{"compound": "tetragonal MgLaSn (100) surface", "space_group": "I4/mmm, tetragonal", "system": "slab thickness = 6.8 Å", "method": "r2SCAN", "work function Φ [eV]": 3.3}
{"compound": "Y₂Sb", "system": "slab cut parallel to the (001) plane, thickness t ≈ 8 Å", "method": "r2SCAN", "work function Φ [eV]": 2.3}
{"compound": "InGeTe3", "space_group": "P21/m", "system": "(010) surface, 8.5 Å film", "method": "PBEsol", "work function Φ [eV]": 5.0}
{"compound": "orthorhombic Ca₂NiCuSn₄ (010) surface", "space_group": "Amm2, orthorhombic", "system": "slab thickness = 10.9 Å", "method": "LDA", "work function Φ [eV]": 4.0}
{"compound": "trigonal IrRhPd (101̄0) surface", "space_group": "P3̄m1, trigonal", "system": "slab thickness = 7.0 Å", "method": "LDA", "work function Φ [eV]": 5.3}
{"compound": "orthorhombic Nb₁₁Mo (010) surface", "space_group": "Cmmm, orthorhombic", "system": "slab thickness = 20.8 Å", "method": "r²SCAN+D3(BJ)-ATM", "work function Φ [eV]": 4.6}
{"compound": "monoclinic Fe₈Co₂Si (001) surface", "space_group": "C2/m, monoclinic", "system": "slab thickness = 11.9 Å", "method": "r²SCAN+rVV10", "work function Φ [eV]": 4.0}
{"compound": "trigonal Ti₃VC₂Sb₂ (112̄0) surface", "space_group": "P3m1, trigonal", "system": "slab thickness = 6.4 Å", "method": "r²SCAN+SOC", "work function Φ [eV]": 4.1}
{"compound": "tetragonal ordered Hf₀.₂Ti₀.₈C (001) surface", "space_group": "I4/m, tetragonal", "system": "slab thickness = 8.7 Å", "method": "r2SCAN", "work function Φ [eV]": 4.3}
{"compound": "monoclinic Zr₃Zn₄In₂ (010) surface", "space_group": "C2/m, monoclinic", "system": "slab thickness = 8.8 Å", "method": "PBEsol", "work function Φ [eV]": 4.4}
{"compound": "hexagonal SrMgGa₄ (101̄0) surface", "space_group": "P6/mmm, hexagonal", "system": "slab thickness = 11.8 Å", "method": "r2SCAN", "remark": "doubtful", "work function Φ [eV]": 4.2}
{"compound": "tetragonal Sr₅Au₄Ge (101) surface", "space_group": "P4/mmm, tetragonal", "system": "slab thickness = 11.0 Å", "method": "mTASK", "work function Φ [eV]": 2.5}